DFT-PBEsol predicts that ScAlN2 [P-4m2] (+2% biaxial strain in the (110) plane) has an E_strain of 4.098 meV atom⁻¹ and an average in-plane stress (tensile positive) of 2.590 GPa.

DFT-PBEsol gives rhombohedral In3AlAs4 [R3m] (+2.4% uniaxial strain along [11-20], other dimensions held) an E_strain of 4.712 meV atom⁻¹ and a uniaxial normal stress (compression negative) of 2.322 GPa.

hybrid DFT (HSE06) predicts that cubic MgHfNiZn [F-43m] has a calculated energy band gap of 0.00 eV.

PET-OMAD-S (machine-learned potential) predicts that Ga6PAs5 [C222] has a Hill shear modulus of 37.82 GPa, a modulus of elasticity (Hill average) of 95.21 GPa, a ν (Hill average) of 0.259, a Vickers hardness HV from an empirical formula of 5.711 GPa, a polycrystalline longitudinal sound velocity of 4.761 km/s and a S-wave velocity of the polycrystalline material of 2.717 km/s.

SevenNet-l3i5 (machine-learned potential) gives tetragonal CrAg8 [I4/mmm] a volume of 17.9 Å³ per atom.

WC predicts that rhombohedral KRhTe2 [R-3m] (remark: doubtful: it includes the strain energy of another functional's geometry) has a formation energy per atom of -0.62 eV per atom.

DFT-PBEsol predicts that monoclinic MgSiSb2 [Cm] has a calculated energy band gap of 0.00 eV.

revTPSS predicts that tetragonal AuPd2 [I4/mmm] has a near-Fermi-level density of states (DOS, window half-width ≈ 0.2 eV) of 1.355 states/eV per atom and an average band velocity magnitude at EF of 2.944 10⁵ m/s.